tetragonal PuSbTe(100) [P4/nmm] (6.4 Å thin film) was studied in r2SCAN (remark: doubtful: it includes the strain energy of another functional's geometry), where its surface energy equals 0.88 J/m2.
Within r2SCAN+D3(BJ), a sheet of HgIrCl6 [C2] (2 layers) is found to have a mean distance to the nearest neighbour of 2.366 Å, a height between the outermost atoms of 8.310 Å and a mean spacing of the layers of 5.577 Å.
In experiments on SnS (orthorhombic), the refractive index is 3.6 (single crystal, infrared, extrapolated to zero wavelength, excluding lattice and free-carrier parts, infrared reflection). SnS [P21/m] was studied in r2SCAN+rVV10, where its onset of strong absorption (10 per μm) equals 1.356 eV, its reflectance at 589 nm equals 46.76 %, its refractive index at 589 nm equals 4.708, its extinction coefficient at 589 nm equals 1.670, its refractive index at 193 nm equals 1.285 and its extinction coefficient at 193 nm equals 2.128.
orthorhombic CuGe2P3(010) [Imm2] (11.3 Å thin film) was studied in r2SCAN, where its surface energy equals 0.94 J/m2.
cubic BaMg3 [Fm-3m] was studied in r2SCAN+SOC (remark: doubtful), where its mean Fermi velocity equals 3.249 10⁵ m/s.
Within optB86b-vdW, Br_O in tetragonal CuO [P4_2/mmc] (1 of 16 replaced) (remark: doubtful: it includes the strain energy of another functional's geometry) is found to have a substitution energy of 2.54 eV.
The (110) surface of Mo2IrCo [P4/mmm] (5.7 Å film) was studied in PET-OMat-S (machine-learned potential), where its surface energy equals 2.90 J/m2.
Mo_Ta in monoclinic Y2TaNbO8 [Cm] (1 of 4 replaced) was studied in r2SCAN+rVV10, where its substitution energy equals 4.11 eV.
orthorhombic HfZr3N2(010) [Amm2] (15.2 Å thin film) was studied in HSE06, where its work function equals 3.32 eV.
A sheet of Ni2SeS3 [P-3m1] (1 layer) was studied in r2SCAN (remark: doubtful: it includes the strain energy of another functional's geometry), where its energy of formation equals -0.32 eV/atom.
The (100) surface of Rh3Ni7 [C2/m] (12.7 Å film) was studied in r2SCAN (remark: doubtful), where its surface energy equals 2.50 J/m2.
Au_Pd in cubic RuPdP [F-43m] (1 of 8 replaced) was studied in r2SCAN, where its lattice constant a equals 5.576 Å, its mean distance from the doped site to its 4 nearest neighbours equals 2.475 Å and its change in volume per atom equals 0.794 %.